[DFT (r2SCAN)] hexagonal CaRh3GeSi (P-6m2): ωp = 5.00 eV, Fermi-surface rms average of vF = 6.92 ×10⁵ m/s, product of resistivity and mean free path = 14.5 ×10⁻¹⁶ Ω m², lowest plasma frequency ωp = 2.98 eV, ωp,max = 7.56 eV, resistivity × MFP along the best axis = 6.87 ×10⁻¹⁶ Ω m²
[DFT (r2SCAN)] rhombohedral Sc3NbCo8 (R3m): ωp = 2.69 eV, Fermi-surface rms average of vF = 1.97 ×10⁵ m/s, product of resistivity and mean free path = 15.3 ×10⁻¹⁶ Ω m², lowest plasma frequency ωp = 2.44 eV, ωp,max = 2.81 eV, resistivity × MFP along the best axis = 14.3 ×10⁻¹⁶ Ω m²
[r2SCAN+rVV10] monoclinic La6IrPt2Br3 (C2/m): ωp = 2.46 eV, Fermi-surface rms average of vF = 3.12 ×10⁵ m/s, product of resistivity and mean free path = 27.0 ×10⁻¹⁶ Ω m², lowest plasma frequency ωp = 1.13 eV, ωp,max = 3.21 eV, resistivity × MFP along the best axis = 15.5 ×10⁻¹⁶ Ω m²
[DFT (r2SCAN)] tetragonal TaVPt2 (P4/mmm): ωp = 4.56 eV, Fermi-surface rms average of vF = 4.18 ×10⁵ m/s, product of resistivity and mean free path = 11.6 ×10⁻¹⁶ Ω m², lowest plasma frequency ωp = 4.20 eV, ωp,max = 5.20 eV, resistivity × MFP along the best axis = 11.2 ×10⁻¹⁶ Ω m²
[DFT (r2SCAN)] monoclinic Ni2B (C2/m): ωp = 4.20 eV, Fermi-surface rms average of vF = 3.69 ×10⁵ m/s, product of resistivity and mean free path = 11.1 ×10⁻¹⁶ Ω m², lowest plasma frequency ωp = 3.87 eV, ωp,max = 4.52 eV, resistivity × MFP along the best axis = 9.91 ×10⁻¹⁶ Ω m²
[DFT (r2SCAN)] trigonal La2Ni6Al (P-3m1): ωp = 3.38 eV, Fermi-surface rms average of vF = 4.65 ×10⁵ m/s, product of resistivity and mean free path = 20.7 ×10⁻¹⁶ Ω m², lowest plasma frequency ωp = 3.20 eV, ωp,max = 3.73 eV, resistivity × MFP along the best axis = 16.3 ×10⁻¹⁶ Ω m²
[DFT (r2SCAN)] cubic SrCaInSn (F-43m): ωp = 5.78 eV, Fermi-surface rms average of vF = 8.46 ×10⁵ m/s, product of resistivity and mean free path = 12.8 ×10⁻¹⁶ Ω m²
[DFT (r2SCAN)] rhombohedral MnPd2Sn4 (R-3m): ωp = 4.62 eV, Fermi-surface rms average of vF = 7.30 ×10⁵ m/s, product of resistivity and mean free path = 17.8 ×10⁻¹⁶ Ω m², lowest plasma frequency ωp = 3.11 eV, ωp,max = 5.21 eV, resistivity × MFP along the best axis = 14.1 ×10⁻¹⁶ Ω m²
[DFT (r2SCAN)] cubic ScCoPtIn (F-43m): ωp = 4.12 eV, Fermi-surface rms average of vF = 6.34 ×10⁵ m/s, product of resistivity and mean free path = 18.7 ×10⁻¹⁶ Ω m²
[DFT (r2SCAN)] monoclinic NiPt (P2/m): ωp = 4.48 eV, Fermi-surface rms average of vF = 4.28 ×10⁵ m/s, product of resistivity and mean free path = 11.3 ×10⁻¹⁶ Ω m², lowest plasma frequency ωp = 2.46 eV, ωp,max = 5.28 eV, resistivity × MFP along the best axis = 8.40 ×10⁻¹⁶ Ω m²
[DFT (r2SCAN)] triclinic Pd7Au3In (P1): ωp = 4.83 eV, Fermi-surface rms average of vF = 6.10 ×10⁵ m/s, product of resistivity and mean free path = 13.7 ×10⁻¹⁶ Ω m², lowest plasma frequency ωp = 4.18 eV, ωp,max = 5.15 eV, resistivity × MFP along the best axis = 12.6 ×10⁻¹⁶ Ω m²
[DFT (r2SCAN)] half-Heusler MgNiSb (F-43m): ωp = 5.92 eV, Fermi-surface rms average of vF = 7.22 ×10⁵ m/s, product of resistivity and mean free path = 10.4 ×10⁻¹⁶ Ω m²